Calculated properties

compound, system, theory, remark, ⁶⁷Zn C_Q [MHz]
a-InGaZnO₄, "Zn atom (bonded to 4 O at 1.96 to 2.11 Å), quenched sample no. 2, free of defects", HSE06 on r²SCAN geometries, such values missed their lab check; a learned potential made the glass, 18.2